Calculated properties

- Ra<sub>2</sub>GeO<sub>4</sub> in I4/mmm: r2SCAN orientationally averaged effective hole mass (harmonic average) 1.484 m0